DFT-r2SCAN predicts that Mn4Ta5Hf (P4/mmm, no. 123) has a CIE L* of 80, a CIELAB a* of 0.00, a colour coordinate b* of -1 and a chroma C* of 1.